| Formula | System | Functional | Signed vertical distance of N above the clean slab's top atoms [Å] | Shortest d(N–Si) [Å] | Shortest d(N–Ti) [Å] | Distance from N to its nearest N neighbor in the adlayer [Å] | Bader charge on N [e] |
|---|---|---|---|---|---|---|---|
| atomic N on the Si/Ti-terminated C54-TiSi2(131) surface | axes a < b < c, the most weakly bound atom of an adsorbed layer of 5.4 N atoms/nm² (4 per cell), with the others left on the surface, most stable site | rev-vdW-DF2 | 0.90 | 1.72 | 1.95 | 3.06 | -1.65 |